When In substituting for Ga (site 1 of 2) in Mg2Ga (space group P31c) (1 in 18) is calculated with HSE06 (remark: doubtful: the cells may differ in a second way, such as a distortion that only some of them made, so their differences needn't come from the stated change), the substitution energy is 0.37 eV.

We ran HSE06 on Cs substituting for Ba (14-fold site) in Ba5Bi3 (space group P63/mcm) (1 in 20) (remark: doubtful: it includes the strain energy of another functional's geometry) and found that its substitution energy is 0.83 eV.

When Ni at the Zn position in La<sub>2</sub>FeZnC (space group P4/mmm) (1 out of 6) is calculated with r2SCAN (remark: doubtful: the cells may be in different spin or electronic states, so their differences needn't come from the stated change), the substitution energy is -0.57 eV.

When Si at the Ga position in Ca<sub>2</sub>IrGaO<sub>6</sub> (space group C2/m) (1 out of 4) is calculated with PBEsol, the substitution energy is -2.59 eV.

We ran PBEsol on Hf at the Ti position in beta-Ti<sub>3</sub>Au (1 out of 24) and found that its substitution energy is 0.24 eV.

We ran HSE06 on Zn substituting for Al (next to 4 As) in In3Al2As4Sb (space group C2) (1 in 6) (remark: doubtful: it includes the strain energy of another functional's geometry) and found that its substitution energy is 1.15 eV.

We ran optB88-vdW on Sn at the In position (site 1 of 4) in In<sub>4</sub>Al<sub>3</sub>As<sub>6</sub>Sb (space group Cm) (1 out of 12) (remark: doubtful: it includes the strain energy of another functional's geometry) and found that its substitution energy is 0.94 eV.

When Ca at the La position in orthorhombic perovskite LaGaO<sub>3</sub> (1 out of 8) is calculated with r2SCAN, the substitution energy is 4.02 eV.

We ran HSE06 on Pb at the Na position (site 3 of 3) in Na<sub>3</sub>InCl<sub>6</sub> (space group R3) (1 out of 9) and found that its substitution energy is 2.89 eV.

We ran PET-OMAD-S (machine-learned potential) on Zr substituting for Ti (next to 3 Al, 12 Mn and 1 Ti) in Ti3Mn8Al (space group P3m1) (1 in 9) and found that its substitution energy is 0.38 eV.

When Pd at the Ag position (10-fold site) in SrAuAg<sub>2</sub> (space group R3m) (1 out of 16) is calculated with r2SCAN, the substitution energy is -0.40 eV.

We ran PBEsol on Y at the Sr position in SrSc<sub>2</sub>O<sub>4</sub> (space group Cmcm) (1 out of 6) and found that its substitution energy is -0.63 eV.

We ran PBEsol on Pd at the Co position in LaCoAl (space group Pbcm) (1 out of 8) and found that its substitution energy is -1.20 eV.

We ran r2SCAN on Ru at the Nb position in Mg<sub>2</sub>ScNbO<sub>6</sub> (space group R3) (1 out of 4) and found that its substitution energy is 6.73 eV.

When I at the Br position (site 2 of 3) in K<sub>2</sub>TeBr<sub>6</sub> (space group P2<sub>1</sub>/c) (1 out of 24) is calculated with HSE06, the substitution energy is 0.39 eV.

When Cu substituting for Ti in B11 TiAu (space group P4/nmm) (1 in 16) is calculated with MACE-MPA-0 (machine-learned potential), the substitution energy is 1.37 eV.

We ran PBEsol on Ge at the Ga position (14-fold site) in Ir<sub>3</sub>PtGa<sub>4</sub> (space group P4/mmm) (1 out of 16) and found that its substitution energy is 0.67 eV.

When As at the N position (site 1 of 3) in Ga<sub>3</sub>AlN<sub>3</sub>P (space group Pm) (1 out of 12) is calculated with SevenNet-0 (machine-learned potential), the substitution energy is 2.18 eV.

When Cd at the Pt position (next to 3 Pt and 3 Te) in Pt<sub>2</sub>Te<sub>3</sub> (space group R-3m) (1 out of 16) is calculated with optB88-vdW (remark: doubtful: it includes the strain energy of another functional's geometry), the substitution energy is 0.75 eV.

When Ru at the Co position in BaLa<sub>2</sub>Co (space group R3m) (1 out of 7) is calculated with HSE06, the substitution energy is -1.28 eV.

When Sb substituting for P in wurtzite InP (space group P63mc) (1 in 18) is calculated with r²SCAN+SOC (remark: doubtful: it includes the strain energy of another functional's geometry), the substitution energy is 0.63 eV.

When Fe at the Pd position in Pd<sub>2</sub>In<sub>3</sub> (space group P-3m1) (1 out of 12) is calculated with BEEF-vdW (remark: doubtful: it includes the strain energy of another functional's geometry), the substitution energy is 1.66 eV.

We ran PET-OMAD-S (machine-learned potential) on Sb at the S position (next to 3 Nb) in a sheet of NiNb<sub>2</sub>S<sub>4</sub>Se<sub>2</sub> (1 out of 12) and found that its substitution energy is 1.74 eV.

We ran LDA on I substituting for S (next to 4 Zn) in CdZn4S2Se3 (space group Imm2) (1 in 6) (remark: doubtful: it includes the strain energy of another functional's geometry) and found that its substitution energy is 2.12 eV.

We ran r2SCAN on Mg at the Ag position in SrScAg<sub>2</sub> (space group P4/mmm) (1 out of 16) and found that its substitution energy is 0.56 eV.

We ran rev-vdW-DF2 on Ir at the Si position in α-FeSi<sub>2</sub> (1 out of 16) (remark: doubtful: it includes the strain energy of another functional's geometry) and found that its substitution energy is 0.53 eV.

We ran LDA on P at the N position (next to 6 Al) in YSc<sub>2</sub>Al<sub>3</sub>N<sub>6</sub> (space group P-3m1) (1 out of 24) (remark: doubtful: it includes the strain energy of another functional's geometry) and found that its substitution energy is 4.20 eV.

We ran PET-OMat-S (machine-learned potential) on As at the Au position in Au<sub>3</sub>Cu (space group Pm-3m) (1 out of 24) and found that its substitution energy is 0.73 eV.

When Bi at the S position in InS (space group Pnnm) (1 out of 16) is calculated with r2SCAN (remark: doubtful), the substitution energy is 2.66 eV.

When C at the O position (next to 4 Ca) in Ca<sub>2</sub>Ta<sub>2</sub>O<sub>7</sub> (space group Fd-3m) (1 out of 28) is calculated with r2SCAN, the substitution energy is 9.16 eV.

We ran optB88-vdW on Ta at the Ti position in LiNbO3-type ZnTiO<sub>3</sub> (1 out of 14) (remark: doubtful: it includes the strain energy of another functional's geometry) and found that its substitution energy is 1.30 eV.

We ran r²SCAN+SOC on B at the N position (next to 2 Hf, 2 Nb and 2 Ti) in HfTi<sub>2</sub>NbN<sub>4</sub> (space group Cmmm) (1 out of 16) (remark: doubtful: it includes the strain energy of another functional's geometry) and found that its substitution energy is 1.97 eV.